DFT results

compound & symmetry & system & theory & cleavage energy [J/m2] \\
\hline
Li3AlGa2S6 & C2 & sheet, 2 layers & PBE+D3(BJ) & 0.36 \\
GST124 & R3m & nanosheet, number of layers: 1 & LDA & 0.33 \\
lithium hydroxide & P4/nmm & nanosheet, number of layers: 1 & PBE+D3(BJ) & 0.43 \\
1T-hafnium disulphide & - & nanosheet, number of layers: 1 & PET-OMat-S+D3(BJ) (machine-learned potential) & 0.40 \\